Calculated properties

CH₃C(O)₂CHC(CH₂)O* → CH₃C(O)₂CHC(CH)O* + H* on Rh(100) was studied in r2SCAN+rVV10//rev-vdW-DF2 (remark: not checked against measurements), where its ΔE of reaction with adsorbates at infinite separation equals 0.30 eV. An ordered monolayer of the carboxylic acid C9H18O2 (R-COOH → RCOO* + H*, R = octyl, H* on a surface anion) on bare rutile SnO₂(110) (packing density 3.11 molecules/nm², 2 per supercell) was studied in rev-vdW-DF2 (remark: sensitive to the slab's thickness), where its number of tail bonds in the gauche conformation equals 0 per cell, its ⟨N_bonds⟩ (molecule–surface) equals 1.5 per molecule and its mean O_ads–Sn_surf bond length equals 2.15 angstrom. Ir substituting for Al in AlN (charge 0, spin 1, about C3v symmetry, nucleus: N with 3 Al at 1.85 to 1.88 Å and 1 Ir at 2.07 Å, 2.07 Å from the atom with the most spin, mean of 3 alike) was studied in DD-PBE0 on HSE06 geometries, where its a_iso(¹⁴N) equals 6.28 MHz, its dipolar hyperfine coupling T of ¹⁴N (A∥ = A_iso + 2T) equals -2.24 MHz, its ¹⁴N NQCC equals 1.90 MHz and its net spin within the atom's Voronoi cell equals 0.172 electrons. A free-standing (101̄0) slab, 0.76 nm thick, of trigonal Ni₂Al₃ (space group P3̄m1) (7 atomic layers thick, Al-terminated top and bottom, current in the [0001] direction at 300 K) was studied in PBEsol on rescaled r2SCAN geometries (remark: not checked against measurements), where its conductance per unit width in the ballistic limit equals 3.36 G₀/nm, its ballistic conductance per unit area equals 0.342 ×10¹⁵ S/m², its per-area ballistic conductance ratio (G/A)/(G/A)_bulk equals 0.740 and its σ/σ_bulk (same constant τ) equals 0.602. Within HSE06 on r2SCAN geometries, an extra Ag atom in amorphous HfO2 (mean over cells' lowest sites) (remark: not checked against measurements; a learned potential made the glass; an electronic state is unsure) is found to have a (+/-) CTL above the VBM of 4.00 eV. Within r2SCAN on HSE06 geometries, Os substituting for Ga in GaN (charge 0, spin 1/2, about Cs symmetry, nucleus: Os with 4 N at 1.98 to 2.07 Å, part of the defect and with the most spin) (remark: transition-metal guests' couplings missed their lab check; the orbital term is left out, and may be large; the isotropic part lacks core polarization; in a test radical the isotropic part was over 25% off the all-electron value) is found to have a ¹⁸⁹Os hyperfine anisotropy (A_∥ − A_iso)/2 of 73.3 MHz. Within r2SCAN+rVV10//rev-vdW-DF2, the surface reaction Mo((CH₃)₃CN)2(N(CH₃)₂)2* -> Mo(CH₃C(CH₂)(CH₃)N)((CH₃)₃CN)(N(CH₃)₂)2* + H* on CH₃/Mo(110) at 5.7 CH₃ per nm² (surface cell area 1.75 nm²) (remark: the same calculation in rev-vdW-DF2 missed its lab check on clean surfaces' barriers; getting through the layer probably has a higher barrier) is found to have an activation energy from the adsorbed reactant of 0.66 eV and an apparent activation barrier, referenced to the gas-phase reactant of -0.33 eV. An ordered monolayer of the phosphonic acid C6H7O3P (R-PO(OH)2 → RPO3H* + H*, R = phenyl, H* on a surface anion) on bare rutile GeO₂(110) was studied in r2SCAN+rVV10 on rev-vdW-DF2 geometries (remark: not checked against measurements; sensitive to the slab's thickness; a small difference, which magnifies errors; at one density or more, a proton has passed between the heads, so the equation gives their average form), where its reaction energy per additional molecule as coverage goes from 2.80 to 3.74 nm⁻² (negative if favourable) equals -1.9 eV. the reaction HCHO* → HCO* + H* on Ru(0001) precovered with 1.9 chd per nm² (1.59 nm² cell, chd: 1,3-cyclohexadiene) was studied in optB88-vdW//rev-vdW-DF2 (remark: the same calculation in rev-vdW-DF2 missed its lab check on clean surfaces' barriers), where its activation energy from the adsorbed reactant equals 0.16 eV. gaseous BaCl2 (name: barium dichloride) was studied in binary-encounter-Bethe (BEB) theory on Hartree-Fock orbitals with an ωB97M-V threshold (remark: this method missed its lab check; too low, as an outer core shell is left out), where its total electron-impact ionization cross section at the peak equals 11.9 Å². Within PBEsol, Co_Ag at the 1/2⟨110⟩ edge dislocation in cubic Ag (space group Fm3̄m) (b = 1/2⟨110⟩, ξ ∥ ⟨112⟩, (111) glide plane, defect repeated periodically every 9.9 Å along the line) (remark: the same calculation in r2SCAN missed its lab check) is found to have a binding energy to the dislocation (positive = attractive) of 0.12 eV. Within LAK on r2SCAN geometries, a Zn atom (bonded to 4 O at 1.95 to 2.01 Å) in a-InGaZnO (In:Ga:Zn = 5:1:6) (quenched, defect-free, sample ID 5) (remark: such values missed their lab check; a learned potential made the glass) is found to have a ⁶⁷Zn quadrupolar coupling constant C_Q of 11.5 MHz.